- c-Zr3N4: r2SCANh theoretical bandgap energy 1.6 eV; vs experiment: band gap = 1.6 eV (cubic (c-Zr3N4))